## Sn2ZrCu2S5 (space group C2/m)
r²SCAN results
bulk modulus: 42 GPa